We ran LDA + Kubo-Greenwood on PBEsol geometries on randomly distributed Ti_Si substitutional defects in TiSi (space group Pnma) (3.1 defects per 100 lattice sites, i.e. 6% of the Si sublattice, static lattice, directionally averaged) (remark: not checked against measurements; may be somewhat high, as the method gives the perfect crystal a resistivity too; the host has few or slow carriers, so it may be off severalfold; run without spin, though such a defect may be magnetic) and found that its ρ_res is 157 μΩ cm and its ρ_res/c (c = defect concentration) is 50 μΩ cm per % of sites. We ran PBEsol + Kubo-Greenwood on randomly placed interstitial B atoms in W (space group Im-3m) (3.0 per 100 lattice sites, atoms at rest, averaged over directions) (remark: not checked against measurements; spin-orbit coupling, which is left out, would probably raise it) and found that its ρ_res is 16.8 μΩ cm and its ρ_res/c (c = defect concentration) is 5.6 μΩ cm per % of sites. We ran PBEsol + Kubo-Greenwood on randomly placed Sc vacancies in Al3Sc (space group Pm-3m) (2.9 per 100 lattice sites, or 12% of the Sc sites, atoms at rest, averaged over directions) (remark: not checked against measurements) and found that its ρ_res is 33.8 μΩ cm and its ρ_res/c (c = defect concentration) is 12 μΩ cm per % of sites. We ran LDA + Kubo-Greenwood on PBEsol geometries on randomly placed interstitial C atoms in Co (space group P63/mmc) (3.1 per 100 lattice sites, begun with parallel moments, atoms at rest, averaged over directions, two spin channels in parallel) (remark: not checked against measurements; the extrapolation to zero broadening is over 20% unsure; spin mixing could raise it; functionals differ widely on it) and found that its ρ_res is 12.9 μΩ cm and its ρ_res/c (c = defect concentration) is 4.1 μΩ cm per % of sites.